Simulation summary

With r²SCAN+rVV10, we obtain for an adsorbed W monomer on compressively strained Ir(111) (3%, biaxial) a d$_{TS}$(ad–Ir), shortest, lowest-barrier hop of 2.30 angstrom, a height above the topmost atom of the clean surface at the saddle point of the lowest-barrier hop of 1.83 angstrom, a Bader charge at the transition state for the most favourable hop of 0.84 e and an absolute Hirshfeld spin moment of the adatom at the saddle point of the easiest hop of 0.00 μB.